DFT results

formula & symmetry & method & result \\
\hline
LaPt2Sb2 & P21/m & DFT-r2SCAN & NN Pt–Sb separation 2.62 angstrom; NN La–Pt separation 3.10 angstrom \\
layered LiCrO2 & R-3m & r2SCAN+U & magnitude of CQ(Cr) 1.13 MHz; highest pure quadrupole resonance frequency of chromium 0.601 MHz; main component Vzz of the EFG tensor at O -1.31 ×10²¹ V/m²; EFG asymmetry parameter η at the O site 0.14; magnitude of CQ(O) 0.810 MHz; highest pure quadrupole resonance frequency of oxygen 0.242 MHz \\